DFT results

hexagonal CoNi3 (11-20) (space group P-6m2), 4.9 Å thick film / r²SCAN / net magnetization: 1.08 μB per atom
tetragonal Rb4GaI5 (100) (space group I4), 22.5 Å thick film / rev-vdW-DF2 / ionization potential (IP): 5.18 eV